* ordered HfRhGa0.5Al0.5 (P-6m2, No. 187): LAK density of states within about 0.2 eV of the Fermi energy 0.562 states/eV per atom
* Al3 Ta1 Ti2 (Cmmm, No. 65): PBEsol density of states within about 0.2 eV of the Fermi energy 0.668 states/eV per atom
* Mn4 Ti1 W1 (F-43m, No. 216): r2SCAN density of states within about 0.2 eV of the Fermi energy 1.424 states/eV per atom
* Si7C (Pm), +2% biaxial strain in the (100) plane: LDA density of states within about 0.2 eV of the Fermi energy 0.077 states/eV per atom